- SrPdF6 in Fm-3m: HSEsol polycrystalline Poisson's ratio ν (Hill average) 0.338
- cubic Mo5Ta3 in Im-3m: LDA polycrystalline Poisson's ratio ν (Hill average) 0.322, aggregate compressional wave velocity VP 5.505 km s⁻¹, isotropic aggregate VS 2.822 km s⁻¹, Debye characteristic temperature from elastic data 375.8 K